Calculated properties

* bare (111)-oriented iridium surface, surface Ir atom (bonded to 9 Ir, and to In of the adsorbate; level with the adsorbate-free surface's top heavy atom) beside intact adsorbed InCl3, coverage 0.98 per nm²: PBEsol ΔSCF on r2SCAN+rVV10 geometries (remark: its lab check passed, but had no case like this; at best metastable, as a reacted form is lower) Ir 4f7/2 core-level binding energy relative to EF (calibrated against one experimental peak) 60.45 eV, Ir 4f7/2 chemical shift referenced to the substrate's own Ir 4f7/2 line -0.36 eV